Computed values

loss of I⁻ from SOI2 on gas-phase electron attachment to leave neutral SOI by B2GP-PLYP-D3(BJ)//ωB97X-D3(BJ) (remark: not checked against measurements) -> thermochemical threshold energy at 0 K -1.86 eV
formation of SiF2N(CH3)2* and an adsorbed fluorine atom from SiF3N(CH3)2* on silicon-terminated C49-type TiSi2(021) (Miller indices for a < c < b) by harmonic transition-state theory on r²SCAN+rVV10//rev-vdW-DF2 (remark: the same calculation in rev-vdW-DF2 missed its lab check on barriers; DFT didn't follow the whole path) -> log10 of the forward rate constant in s⁻¹ (200 °C) 5.6, log10 of the forward rate constant in s⁻¹ (300 °C) 6.5, log10 of the forward rate constant in s⁻¹ (400 °C) 7.2, log10 of the backward rate constant in s⁻¹ (300 °C, per site at unit coverages) 4.6, log10 of the reaction probability per collision from the gas (300 °C) -6.1
clean GaN(10-10), reaction NH3(g) → NH2* + H* (dissociative adsorption; NH2 goes to the Al atom and H to the N atom) at two bonded surface atoms (bare Al and bare N), 1.32 nm² cell by r²SCAN+rVV10 (remark: this method missed its lab check on barriers) -> activation barrier (from the adsorbed state) 0.82 eV, transition-state energy (relative to the separated reactants) -1.20 eV
gas-phase ion-pair formation e⁻ + SnMe2 → SnMe⁺ + CH3⁻ + e⁻ by PBE0-D3(BJ)//ωB97X-D3(BJ) (remark: not checked against measurements) -> thermochemical threshold energy at 0 K 9.15 eV
Si(110)–SiO2 interface, Si atom (bonded to 3 Si at 2.36 to 2.51 Å; 2.1 Å from the defect's centre; 4.4 Å into the Si from the interface) at a Si vacancy (charge 0; 4.8 Å into the Si from the interface) in a stack by r²SCAN ΔSCF on HSE06 geometries (remark: atoms' shifts narrowly missed their lab check; one small model of the interface; the frozen core made Si's shifts 12% too large in test molecules) -> core-level Si 2p binding-energy shift (relative to the same atom without the defect) 0.14 eV
the aqueous conversion of [Ta(O2)(OH)4(H2O)]⁻ (distorted pentagonal bipyramidal, singlet, ligand bound by 2 O) to [TaO(O2)(OH)2(H2O)]⁻ (octahedral, singlet, ligand bound by 2 O), balanced by liquid water; ligand, in any protonation state: peroxide by LC-ωPBE-D3(BJ)/SMD//B3LYP-D4 with no outer waters (remark: not checked against measurements) -> standard Gibbs energy change at 25 °C 9.8 kJ/mol
splitting of CH3CH* into CH3* + CH* on the mixed nitrogen/titanium-terminated TiN(100) surface by optB88-vdW//rev-vdW-DF2 (remark: not checked against measurements) -> reaction energy (each species adsorbed separately) 0.56 eV
AlN(10-10), with one NH2 on each top Al and one H on each top N, reaction N-H* + Hf(NEtMe)4 → N-Hf(NEtMe)3* + HNEtMe (first ligand exchange), 0.93 nm² cell by RPBE//r²SCAN+rVV10 (remark: r2SCAN+rVV10 missed its lab check on barriers; crowded by its periodic images) -> activation barrier (from the adsorbed state) 1.14 eV, transition-state energy (relative to the separated reactants) 2.55 eV, reverse barrier (from the adsorbed products) 0.41 eV, overall barrier (largest rise from any state to a later one, desorption included) 2.55 eV